First-principles data

DFT-r2SCAN run on cubic ZnS (F-43m) with Ga on 3.12% of the Zn sites (8.0×10²⁰ cm⁻³), periodic array of neutral dopants, at the undoped r2SCAN lattice, no spin-orbit coupling (remark: not checked against measurements; its carriers are neither clearly free nor bound) finished: calculated first moment of the majority-spin Ga s-derived in-gap band, measured from the VBM = 2.57 eV, calculated lower band edge of the majority-spin Ga s defect band within the gap, above E_V = 2.34 eV, calculated maximum energy of the majority-spin Ga s-derived gap states above the VBM = 2.62 eV, filling of the majority-spin Ga s level in the gap = 97 %, Ga-projected weight of the majority-spin Ga s level within the bandgap = 39 %
HSE06 on r2SCAN geometries run on ZnSe (F-43m) with Ga on 6.25% of the Zn sites (1.4×10²¹ cm⁻³), periodic array of neutral dopants, at the undoped r2SCAN lattice, no spin-orbit coupling (remark: not checked against measurements; its carriers are neither clearly free nor bound) finished: calculated first moment of the majority-spin Ga s-derived in-gap band, measured from the VBM = 2.39 eV, calculated lower band edge of the majority-spin Ga s defect band within the gap, above E_V = 2.25 eV, calculated maximum energy of the majority-spin Ga s-derived gap states above the VBM = 2.44 eV, filling of the majority-spin Ga s level in the gap = 100 %, Ga-projected weight of the majority-spin Ga s level within the bandgap = 36 %